Simulation summary

crystal & method & minimum adsorbate–surface N–Mo distance [Å] & minimum adsorbate–surface Si–Mo distance [Å] & longest carbon-nitrogen bond length in the adsorbate [Å] & N–Si bond distance in the adsorbate [Å] \\
\hline
SiN(CH3)2(ads) on Mo(321) & rev-vdW-DF2 & 2.33 & 2.46 & 1.48 & 1.84 \\